Computed values

With r²SCAN, we obtain for substitutional potassium on the barium site in CuBaGe3 in I4mm, No. 107 (1 out of 5) (remark: doubtful) a substitution energy of 1.52 eV.
Calculations on I substituting for S (site 3 of 3) in Rb2Ag4S3 in C2/m (1 in 12) with AM05 (remark: doubtful: it includes the strain energy of another functional's geometry) yield a substitution energy of 0.52 eV.
With HSE, we obtain for substitutional molybdenum on the bismuth site (site 2 of 2) in rhombohedral barium bismuthate in R-3, No. 148 (1 out of 6) (remark: doubtful: it includes the strain energy of another functional's geometry) a substitution energy of -4.30 eV.
Calculations on In substituting for Ta in C15 TaV2 in Fd-3m (1 in 8) with optB88-vdW (remark: doubtful: it includes the strain energy of another functional's geometry) yield a substitution energy of 1.03 eV.
With HSE, we obtain for substitutional phosphorus on the tellurium site (next to 1 Cd and 3 Zn) in Zn2HgCd3Te6 in Pm, No. 6 (1 out of 12) (remark: doubtful: it includes the strain energy of another functional's geometry) a substitution energy of 1.89 eV.
Calculations on substitutional tellurium on the selenium site in Cd4AsSe2I in I-42m, No. 121 (1 out of 8) with LDA (remark: doubtful: it includes the strain energy of another functional's geometry) yield a substitution energy of 0.48 eV.
With r2SCAN+rVV10, we obtain for substitutional sulfur on the iodine site in ordered CrSeCl0.5I0.5 in Pmm2, No. 25 (1 out of 4) a substitution energy of 0.87 eV.
Calculations on substitutional hafnium on the calcium site (10-fold site) in Ca3SiO in Imma, No. 74 (1 out of 18) with PET-OMat-S (machine-learned potential) yield a substitution energy of 1.74 eV.
Calculations on Sr substituting for Ba (9-fold site) in Ba4Hf3O10 in I4/mmm (1 in 8) with PET-OMAD-S+D3(BJ) (machine-learned potential) yield a substitution energy of 0.00 eV.
With r2SCAN+D3(BJ)-ATM, we obtain for substitutional zinc on the phosphorus site in a sheet of AgP2VS6 (1 out of 4) (remark: not the ground state) a substitution energy of 1.51 eV.
With r²SCAN, we obtain for substitutional sodium on the strontium site in orthorhombic strontium stannate in Pnma, No. 62 (1 out of 8) a substitution energy of 5.29 eV.
With GGA-PBEsol, we obtain for substitutional tin on the bismuth site in LaGaSbBi in P2_1, No. 4 (1 out of 8) (remark: doubtful) a substitution energy of 0.17 eV.
With GGA-PBEsol, we obtain for substitutional gold on the zinc site (5-fold site) in Zn2PdCaGe in C2, No. 5 (1 out of 10) (remark: doubtful: it relaxed to a cell whose proportions differ from the given one's by over 8%) a substitution energy of -0.33 eV.
With MACE-MPA-0 (machine-learned potential), we obtain for substitutional gallium on the cadmium site in ordered Cd0.5Hg0.5Te in I-42d, No. 122 (1 out of 8) a substitution energy of 0.59 eV.
Calculations on substitutional scandium on the hafnium site in full-Heusler SnNi2Hf (1 out of 8) with r²SCAN yield a substitution energy of -0.37 eV.
Calculations on substitutional zinc on the aluminum site in AlFe4Si3 in P4/mmm, No. 123 (1 out of 4) with HSE (remark: doubtful: it includes the strain energy of another functional's geometry) yield a substitution energy of 2.00 eV.
Calculations on substitutional silver on the sodium site in ordered KNaSe0.5Te0.5 in P4mm, No. 99 (1 out of 8) with HSE yield a substitution energy of 1.19 eV.
Calculations on Zn substituting for In (site 2 of 4) in In7P5As2 in I-4m2 (1 in 14) with r2SCAN+rVV10 yield a substitution energy of 0.81 eV.
With r2SCAN+SOC, we obtain for substitutional calcium on the potassium site (14-fold site) in PdK5O2I in P4/mmm, No. 123 (1 out of 20) a substitution energy of -0.51 eV.
With r2SCAN+SOC, we obtain for substitutional molybdenum on the niobium site (3-fold site) in niobium nitride in P-62m, No. 189 (1 out of 18) (remark: doubtful: it includes the strain energy of another functional's geometry) a substitution energy of 1.67 eV.
With GGA-PBEsol, we obtain for substitutional ruthenium on the tin site in fluorite-type Sn2Pt (1 out of 16) (remark: doubtful) a substitution energy of 2.00 eV.
With SG4, we obtain for substitutional gold on the zinc site in Zn2La13 in P-1, No. 2 (1 out of 4) (remark: doubtful: it includes the strain energy of another functional's geometry) a substitution energy of -0.90 eV.
With HSE, we obtain for substitutional phosphorus on the nitrogen site (site 2 of 5) in aluminum nitride in R3m, No. 160 (1 out of 35) a substitution energy of 4.09 eV.
Calculations on Pb substituting for Sn in Sr2Pt4Ga3Sn in P-4m2 (1 in 4) with HSE yield a substitution energy of 0.81 eV.